Calculated properties

According to PET-OMat-S (machine-learned potential), I replacing S (site 1 of 2) in 4Hb-TaS₂ (1/24 substitution) (remark: doubtful: it includes the strain energy of another functional's geometry) has a ΔE_sub of 0.9 eV.
According to r²SCAN, a neutral Bi vacancy in Sc3Hf3MnBi2 (P-62m) (27-atom cell, from the pure elements) (remark: doubtful: it includes the strain energy of another functional's geometry) has a defect formation enthalpy ΔH_f of 3.2 eV.
According to SCAN+rVV10, the (11-20) surface of RbCrSe2 (R3m) (5.7 Å film) (remark: doubtful: it includes the strain energy of another functional's geometry) has a surface formation energy of 0.7 J m-2.
At the HISS+SOC level, a rhombohedral CaLa₂P(112̄0) slab (R3̄m) (8.0 Å thick film) shows a density of electronic states g(E) within roughly 0.2 eV on either side of the Fermi level of 0.838 states/eV per atom.
According to r²SCAN, SrMnSi (P4/nmm) (remark: doubtful: it includes the strain energy of another functional's geometry) has an enthalpy of formation of -0.3 eV/atom.
According to HLE17, SrNiAl2 (Cmcm) has a density of electronic states g(E) within roughly 0.2 eV on either side of the Fermi level of 0.448 states/eV per atom.
According to optB88-vdW, Cs2Tl3IBr4 (Cm) (remark: doubtful: it includes the strain energy of another functional's geometry) has an enthalpy of formation of -1.5 eV/atom.
According to r²SCAN, Pd replacing Ru in cubic NbRuNiAl (F4̄3m) (1/8 substitution) has a cell length a of 6.090 Å, a ⟨d⟩ from the doped site to its 8 NNs of 2.652 Å and a volumetric strain based on volume per atom of 0.517 %.